Calculated properties

Task: estimate the r²SCAN+rVV10 result for a (110)-oriented surface of rock-salt EuS (EuS termination above EuS).
Answer: surface energy γ 1.16 J/m^2

Q: What does r²SCAN give for a (201)-oriented surface of Zr₂Co₂In in No. 127 (Co termination above Zr)?
A: The surface energy γ is 1.76 J/m^2.

Task: estimate the r²SCAN result for a (001)-oriented surface of ScVO₄ in No. 63 (a half layer of Sc termination above O).
Answer: surface energy γ 0.95 J/m^2

Q: What does r²SCAN+U+rVV10 give for a (011)-oriented surface of C₈H₁₆Mn₃N₆O₁₆ in No. 2 (H termination above H, OH, OH, OH, ONH, CO and C₃H)?
A: The surface energy γ is 0.24 J/m^2.

Task: estimate the r²SCAN result for a (100)-oriented surface of CaBe₁₃ in No. 226 (a half layer of Ca termination above 2 Be).
Answer: surface energy γ 1.98 J/m^2

Task: estimate the r²SCAN result for a (210)-oriented surface of VCoGe in No. 62 (Ge termination above V).
Answer: surface energy γ 1.90 J/m^2

Q: What does r²SCAN give for the (110) surface of CuTe2 in Pa-3 (ending in half a plane of Te over CuTe, Te and CuTe)?
A: The surface energy γ is 0.28 J/m^2.

Task: estimate the r²SCAN result for a (110)-oriented surface of Ba₃LaPt₂O₉ in No. 15 (BaO (out of BaPtO) termination above Ba (out of BaPt), O, 2 O, Pt (out of BaPt), Pt (out of BaPtO) and 2 O).
Answer: surface energy γ 1.15 J/m^2